Crystal, System, Functional, Remark, Shortest distance from the molecule's N to the surface's H [Å], Net Bader charge of the adsorbed molecule [e]
amorphous SiO2 surface bearing 4.1 OH groups per nm², "benzotriazole adsorbed, 1.45 nm² cell", r²SCAN+rVV10, one patch of a glass that a learned potential made; the slab has a lower form, 1.70, 0.10